{"compound": "Ga2O3 in the amorphous phase", "system": "nearest metal to an H on metal at an O vacancy holding two H (charge +2)", "method": "HSE06 ΔSCF on r2SCAN geometries", "remark": "not checked against measurements; a learned potential made the glass", "1σ width of the Ga 2p core-level shift (CLS) distribution for the 8 sites where that species is Ga [eV]": 0.36}
{"compound": "non-crystalline In–Ga–Zn oxide with [In]:[Ga]:[Zn] = 2:1:3", "system": "nearest metal to an H on metal at an O vacancy holding one H (charge +1)", "method": "LAK ΔSCF on r2SCAN geometries", "remark": "not checked against measurements; a learned potential made the glass", "1σ width of the Ga 2p core-level shift (CLS) distribution for the 4 sites where that species is Ga [eV]": 0.11}